Calculated properties

We ran PBEsol on HSE06 geometries on the (Liᵢ–Ca_Hf) defect complex in baddeleyite-type HfO₂ (charge 0, spin 1/2, about C1 symmetry, nucleus: Hf with 7 O at 2.05 to 2.24 Å, 2.12 Å from the atom with the most spin) (remark: this charge is never the stable one) and found that its net spin on the atom (in its Voronoi cell) is -0.004 electrons. When As at the Σ3 (112)[1-10] symmetric tilt grain boundary in bcc Mo (substituting on the most open Mo site, one solute atom per 0.73 nm²) is calculated with r²SCAN (remark: this method missed its lab check), the segregation energy from a substitutional site in bulk Mo (negative if bound) is -0.21 eV. When As on Ga's site in β-Ga2O3 in C2/m (on the Ga site with 4 O neighbours at a mean 1.84 Å, net spin 0 μB at charge +2 and 1 μB at charge +1) is calculated with HISS (remark: one charge is never the lowest (negative U); the host also self-traps holes; such barriers missed their lab check, and real ones can be far lower), the classical capture barrier from the configuration-coordinate curves (hole capture at charge +1) is 0.68 eV. When the aqueous oxidation of the Si-Si bond of SiH3-SiH3 (a cluster model of silicon) by H2O2 (2 further explicit waters, etchant at 1 mol/L, multistep oxidation) is calculated with ωB97M-V/SMD//B3LYP-D4 (remark: this method missed its lab check), the Gibbs energy barrier at 25 °C (largest rise from the reactants or any minimum reached first) is 118.0 kJ/mol, the log10 of the Eyring rate per bond in s⁻¹ (25 °C, 1 mol/L of etchant) is -7.9 and the log10 of the second-order Eyring rate constant per bond in L mol⁻¹ s⁻¹ (25 °C, dilute limit) is -7.9. We ran harmonic transition-state theory on rev-vdW-DF2 on the dissociation of adsorbed SiHCl₃ into adsorbed SiCl₃ and H on the Si-terminated C54-TiSi₂(111) surface precovered with 4.4 CH₃CH(CH₃)O/nm² (cell cross-section 1.36 nm^2) (remark: this method missed its lab check on clean surfaces' barriers; the surface itself rearranges; the layer rearranges into a lower form than its reference; the layer has a lower arrangement that the search missed; the barrier may be too high, as the path starts above the reactants' lowest state; counts from the reactant's rearranged layer; the top may be too high, as its layer is in a higher form than the reactant's; the search may have missed a lower arrangement of the layer; the barrier may be too low, as DFT didn't follow the whole path; may be too fast, as any rise to the separated fragments isn't counted) and found that its log10 of the forward rate constant in s⁻¹ (200 °C) is -4.0, its log10 of the forward rate constant in s⁻¹ (300 °C) is -1.0 and its log10 of the forward rate constant in s⁻¹ (400 °C) is 1.0. When a Ga atom (bonded to 5 O; 3.85 Å from the defect) at interstitial H (charge -1; as H on metal; nearest metals Zn at 1.6 Å, Zn at 1.7 Å, Zn at 2.5 Å, Zn at 3.0 Å and Ga at 3.0 Å) in amorphous Ga-Zn oxide (Ga:Zn = 1:5) is calculated with LAK on r²SCAN geometries (remark: such values missed their lab check; a learned potential made the glass; usually not the lowest form at this charge; includes a lasting rearrangement of the glass; the sign means little, as η is near 1), the quadrupole coupling C_Q of ⁷¹Ga is 21.7 MHz. We ran r²SCAN on H at an interstitial site of a-InGaSnZnO (In:Ga:Sn:Zn = 2:1:1:2) (structure 4, 145 atoms per cell) (remark: a learned potential made the glass; the activation energy is too high, to judge by measurements on In-Ga-Zn oxides) and found that its long-range migration barrier from the deepest site (charge +1) is 1.29 eV. We ran ωB97M-V/SMD//B3LYP-D4 on H₃PO₄-mediated hydrolytic scission of the Si–O bond in aqueous SiF₃-OZr(OH)₃ (a molecular model of zirconium silicate) (1 M etchant, 3 more waters treated explicitly, associative channel) (remark: this method missed its lab check; includes the metal's uptake of water; the metal may hold too few waters; forms with a further bridge, which can be much lower, were left out) and found that its Gibbs energy of the product complex relative to the separated reactants (25 °C) is -43.7 kJ/mol. We ran r²SCAN on an O atom (bonded to 3 In; 3.11 Å from the defect) at an O vacancy (charge 0; the missing O was bonded to 2 In and 1 Ga; nearest metals In at 1.3 Å, In at 1.9 Å, Ga at 2.6 Å, Zn at 3.1 Å and In at 3.9 Å) in a-InGaZnO (In:Ga:Zn = 4:1:1) (remark: such values missed their lab check; a learned potential made the glass) and found that its quadrupole coupling C_Q of ¹⁷O is 4.74 MHz and its field-gradient asymmetry η is 0.57. When a Zn atom (bonded to 4 O at 1.89 to 1.96 Å) in a-InGaZnO (In:Ga:Zn = 10:1:1) (defect-free, melt-quenched sample 6) is calculated with LAK on r²SCAN geometries (remark: such values missed their lab check; a learned potential made the glass; the sign means little, as η is near 1), the quadrupole coupling C_Q of ⁶⁷Zn is 20.3 MHz. We ran PBEsol on rescaled r²SCAN geometries on a Bᵢ center in trigonal NV₂ in P-31m, trigonal (other low-energy B position, 6 V + 2 N coordination, distance to nearest ideal V site 1.96 Å) (remark: not checked against measurements; the lowest interstitial has a host atom off its site, which may take a high barrier to reach) and found that its relative energy (above r2SCAN's most stable site, which has B next to 6 V and 1 N, host N displaced off the lattice sites; without zero-point energy) is 0.10 eV. We ran r²SCAN+rVV10 on the reaction N-H* + N-InMe2* → (N)2InMe* + CH4 (later ligand exchange; following N-H* + InMe3 → N-InMe2* + CH4; the grafted In is bonded to one N and two NH2 of the surface) on β-Si₃N₄(0001) slab with 6.0 NH₂ and 6.0 NH surface sites per nm² (slab area 1.50 nm² per cell) (remark: this method missed its lab check on barriers) and found that its activation barrier is 1.27 eV and its reverse barrier (from the adsorbed products) is 1.62 eV. We ran r²SCAN ΔSCF on a metal with a share of the trapped electrons at an O vacancy holding one H (charge -1; with two electrons trapped on metals) in a-InGaZnO (In:Ga:Zn = 1:1:4) (remark: not checked against measurements; a learned potential made the glass; without the cell's charged background, about 0.2 eV higher per unit of positive charge; some sites may ionize in a larger cell; some sites include a lasting rearrangement of the glass; most sites are probably less stable than at charge +1) and found that its core-level Ga 2p binding-energy shift (relative to its element's mean in the defect-free film, mean over 7 sites where that is Ga) is -0.52 eV, its core-level Ga 2p binding-energy shift (relative to its element's mean in the defect-free film, lowest of 7 sites where that is Ga) is -1.26 eV and its core-level Ga 2p binding-energy shift (relative to its element's mean in the defect-free film, highest of 7 sites where that is Ga) is 0.06 eV. We ran ωB97M-V/C-PCM//B3LYP-D4 on the aqueous cleavage of the Ti-N bond of Ti(OH)3-NHTi(OH)3 (a cluster model of the oxidised surface of a nitride of Ti) by water (3 further explicit waters, in pure water, hydrolysis) (remark: this method missed its lab check; includes the metal's uptake of water; the metal may hold too few waters; forms with a further bridge, which can be much lower, were left out) and found that its Gibbs energy of the reactant complex relative to the separated reactants (25 °C) is -30.3 kJ/mol, its Gibbs energy of the transition state relative to the separated reactants (Ti-N breaks, 25 °C) is -22.5 kJ/mol and its Gibbs energy of the product complex relative to the separated reactants (25 °C) is -96.5 kJ/mol. When a W_In center in wurtzite InN in P6₃mc, hexagonal (direction-averaged, defect charge +3, carrier-phonon scattering not included) is calculated with r²SCAN + T-matrix and Boltzmann transport (remark: this method missed its lab check on dopants that give free carriers; the defect's scattering is probably a little low), the threshold defect concentration (lowering the lattice thermal conductivity at 300 K by 10%) is 3.8e+18 cm⁻³ and the threshold defect concentration (lowering the lattice thermal conductivity at 300 K by 50%) is 6.7e+19 cm⁻³. We ran BEEF-vdW on rev-vdW-DF2 geometries on an ordered monolayer of the phosphonic acid C10H6F17O3P (R-PO(OH)2 → RPO3H* + H*, R = 1H,1H,2H,2H-perfluorodecyl, H* on a surface anion) on uncovered (110) surface of SnO₂ with the rutile structure (Γ = 3.11 molecules nm⁻², 2/cell) (remark: not checked against measurements; sensitive to the slab's thickness; a proton has passed between the heads, so the equation gives their average form) and found that its reaction energy per molecule (from the uncoated surface and the gas, negative if favourable) is -3.43 eV. When an ordered monolayer of the amine C12H27N (R-NH2 → RNH2*, R = dodecyl) on bare wurtzite ZnO(10-10) (Γ = 4.47 molecules nm⁻², 3/cell) is calculated with rev-vdW-DF2 (remark: this kind of calculation missed its lab check; such changes were mostly too negative), the change in work function on coating (the step in the vacuum level, with no band bending) is -2.62 eV. When Mo(CO)₆ adsorbed on silicon (100)-(2×1) with one NH₂ and one H on every dimer, the NH₂ groups lined up on the same side of the row (adsorbed without dissociation, 0.85/nm²) is calculated with r²SCAN+rVV10, the deformation energy of the surface is 0.12 eV, the deformation energy of the adsorbate is 0.02 eV, the interaction energy of the deformed adsorbate and surface is -0.63 eV and the nonlocal dispersion term of the adsorption energy is -0.44 eV. When Co on Hf's site in HfSiO4 in I41/amd (charge +1, spin 3, about C1 symmetry, nucleus: O with 1 Si at 1.63 Å, 1 Co at 1.97 Å and 1 Hf at 2.25 Å, 1.97 Å from the atom with the most spin) is calculated with PBEsol on HSE06 geometries (remark: a lower, rearranged state exists; the ground state is unsure), the isotropic ¹⁷O hyperfine coupling a is -12.9 MHz, the axial ¹⁷O hyperfine coupling b (A∥ = a + 2b) is 2.51 MHz and the net spin on the atom (in its Voronoi cell) is 0.186 electrons. We ran PBEsol ΔSCF on r²SCAN+rVV10 geometries on an N atom (bonded to 2 C and Ta; N-C 1.45 Å, N-Ta 1.94 Å; one of 2 alike) of intact adsorbed Ta(NMe2)5 on clean NiSi(010) slab (Miller indices referred to the Pnma cell with b shortest) (areal coverage of 0.44 per square nanometer) (remark: not checked against measurements; the thin slab distorts; the surface is metastable, as it has a lower form; at best metastable, as a reacted form is lower; a charge-transfer final state, so the main line may lie higher) and found that its core-level N 1s binding-energy shift (relative to N bonded to 2 C and Ta in gaseous Ta(NMe2)5, a mean over 5 such atoms, after adding the adsorbate-free surface's work function) is 1.09 eV. When interstitial C near the interface of SiO2 on 4H-SiC(11-20) (0.7 Å into the amorphous SiO2 from interface 2, bonded to 1 C + 1 O at charge +2, bonded to 1 O + 2 Si at charge -2) is calculated with HSE06 (remark: one site in one model; this method missed its lab check), the isotropic O-17 hyperfine coupling of the atom with the most spin (charge state +1) is -34.4 MHz. We ran r²SCAN+rVV10 on a free-standing (111) slab of polar orthorhombic (Pca21) ZrO₂ with 2 cation layers (polar axis [001], substitutions of 2 F for one O, 4 per side per 46 Å², surfaces named by the polarization before relaxation) (remark: not checked against measurements; the film left that phase as it relaxed, and what it became depends on the search; the phase may yet survive in DFT) and found that its change from the bulk in the spacing between cation layers 1 and 2 (counted from the polarization's positive face) is 10.9 %. When 2H-MoSe2 (P63/mmc) with N on 1% of the Se sites (3.2×10²⁰ cm⁻³) (bulk layered crystal, periodic array of neutral dopants, at the undoped r2SCAN+rVV10 lattice, no spin-orbit coupling) is calculated with TASK on r²SCAN+rVV10 geometries (remark: not checked against measurements; its carriers are neither clearly free nor bound; the valence band edge is ill-defined), the calculated mean energy of the minority-spin impurity band in the gap (above the valence band edge) is 0.16 eV, the calculated bottom of the minority-spin impurity band in the gap (above the valence band edge) is 0.13 eV, the calculated top of the minority-spin impurity band in the gap (above the valence band edge) is 0.21 eV, the filling of the minority-spin impurity band in the gap is 7 %, the share on N of the minority-spin impurity band in the gap is 11 % and the share on N's neighbors of the minority-spin impurity band in the gap is 15 %. We ran HSE06 on N on O's site next to Zr on Al's site in α-Al2O3 in R-3c (charge -1, spin 1/2, about C1 symmetry, nucleus: Al with 6 O at 1.80 to 2.02 Å, 3.21 Å from the atom with the most spin) (remark: the isotropic part lacks core polarization) and found that its isotropic ²⁷Al hyperfine coupling a is 8.99 MHz and its axial ²⁷Al hyperfine coupling b (A∥ = a + 2b) is -0.70 MHz. We ran r²SCAN on an ordered alloy with Si on 1 of 8 In sites in InP in F-43m (neutral In7SiP8 cell of symmetry F-43m, in tension along [111], other stresses relaxed) and found that its volume change (at 1% tensile strain) is 0.4 %, its volume change (at 2.5% tensile strain) is 0.9 %, its volume change (at 5% tensile strain) is 2.1 %, its volume change (at 7.5% tensile strain) is 3.4 %, its volume change (at 10% tensile strain) is 4.9 % and its volume change (at 12.5% tensile strain) is 6.6 %. We ran ωB97X-D3(BJ) on the transition state of the gas-phase ligand exchange Ti(CH3)Cl3 + SiH2I2 → TiCl3I + SiH2ICH3 (singlet path) and found that its magnitude of the imaginary frequency is 132 cm-1, its Ti-Si distance (additional bond between the two reactants) is 2.65 Å, its Ti-Si Mayer bond order (additional bond between the two reactants) is 0.39, its Ti-H distance (additional bond between the two reactants) is 1.98 Å, its Ti-H Mayer bond order (additional bond between the two reactants) is 0.26 and its total Hirshfeld charge on the first reactant's atoms is -0.08 e. When a-InGaZnO (In:Ga:Zn = 1:1:2) with one O atom replaced by Cl is calculated with HSE06 (relaxed in HSE06) (remark: a learned potential made the glass; not checked against measurements), the standard deviation over sites of the reaction energy of filling the O vacancy (from ½Cl2, charge +2 when empty and +1 when filled, Fermi level at the conduction band minimum) is 0.81 eV. We ran r²SCAN on Ba on In's site in InAl3P4 in P-43m (an ordered alloy) and found that its distance from the Ba atom to its nearest neighbour, P (charge +1) is 2.89 Å, its displacement of the Ba atom from the lattice site (charge +1) is 0.82 Å, its distance from the Ba atom to its nearest neighbour, P (charge 0) is 2.85 Å, its displacement of the Ba atom from the lattice site (charge 0) is 0.65 Å, its distance from the Ba atom to its nearest neighbour, P (charge -1) is 2.90 Å and its displacement of the Ba atom from the lattice site (charge -1) is 0.12 Å. When S substituting for Mo at the coincidence interface of tetragonal MoSi2(110) with Ru(0001) (most stable site, one solute atom per 1.24 nm², matched at 7:19 surface cells, rotated by 4.2°, Ru strained by 1.6% and 1.3%) is calculated with r²SCAN (remark: an idealized interface, with no sites tried inside the Ru), the shortest S-Si distance from the solute is 2.21 Å, the shortest S-Ru distance from the solute is 2.53 Å, the shortest S-Mo distance from the solute is 2.62 Å, the Bader charge of the S solute is -1.30 e and the Voronoi volume of the S solute is 14.9 Å³. When one Re atom on free-standing monolayer 1H-WS2 with O in place of one S of the upper face (at its deepest site) is calculated with r²SCAN+rVV10 (remark: a lower state that displaces an atom of the sheet isn't counted), the height above the sheet's mid-plane is -1.53 Å, the Bader charge of Re is 0.66 e, the Hirshfeld moment of Re is 0.31 μB, the net spin moment is 1 μB, the shortest Re-S distance is 2.23 Å and the shortest Re-W distance is 2.25 Å. When dissolved Na in RuTi in Pm-3m (rich limits set by the pure elements or spontaneous vacancies, ignoring other compounds) is calculated with optB86b-vdW on r²SCAN geometries (remark: the same calculation in r2SCAN missed its lab check; may not be converged with the cell's size; this route is in doubt), the equilibrium activation energy of diffusion by Ti vacancies, from its most stable site (Ru-rich) is 4.90 eV and the equilibrium activation energy of diffusion by Ti vacancies, from its most stable site (Ti-rich) is 7.18 eV. When the reaction O-Ta(NMe2)4* + O3 → O-Ta(NMe2)3(NMeCH2-OOOH)* (oxidant's insertion; following O-H* + Ta(NMe2)5 → O-Ta(NMe2)4* + HNMe2; the grafted Ta is bonded to one O of the surface) on hydroxylated (101) surface of α-cristobalite SiO₂, 4.9 OH nm⁻², all single silanols (periodic surface cell, 1.63 nm²) is calculated with HSE06-D3(BJ)//r²SCAN+rVV10 (remark: not checked against measurements), the reaction energy (from the separated reactants to the product) is -2.29 eV.